{"formula": "Ba2Ca2Ag4AsP3", "sg": "Cm", "xc": "optB88-vdW", "remark": "doubtful: it includes the strain energy of another functional's geometry", "energy of mixing ΔE_mix (reference states: BaCaAg2As2 and BaCaAg2P2, both in space group P-3m1) [meV atom⁻¹]": 2.310}